DFT results

crystal	symmetry	theory	bulk modulus [GPa]
Sc3Mg3Pd2Pt	P-62m, no. 189	r2SCAN	91
In2Se2S	I41md, no. 109	r2SCAN+rVV10	20
BaCaMgAu2	I-4m2, no. 119	r2SCAN	42
LaGa4Al	Cmcm, no. 63	r2SCAN	67
Zr2MnCu	P4/mmm	r2SCAN	101
Sr5Au2Zn	I4/mcm	r2SCAN	27
LaCoB5O10	P21/c	r2SCAN+U	160
Sr3Pd8In	R3m	r2SCAN	96
Zr6AuAl	P4/mmm	r2SCAN	109
AgNiF5	C2/c, no. 15	r2SCAN+U	43
LiTmSiO4	Pnma, no. 62	r2SCAN	99
SrMgZnGe2	I-4m2, no. 119	r2SCAN	56